Computed values

r2SCAN meta-GGA run on BaSrHf2N4 in P4/nmm finished: atomic volume = 17 Å3/atom
r2SCAN meta-GGA run on YGaO₂ in R3̄m, rhombohedral finished: atomic volume = 15 Å3/atom
r2SCAN meta-GGA run on Ir4Si3 in P-3m1 finished: atomic volume = 14 Å3/atom
r2SCAN meta-GGA run on AlCr2TiN4 in P3m1 finished: atomic volume = 10 Å3/atom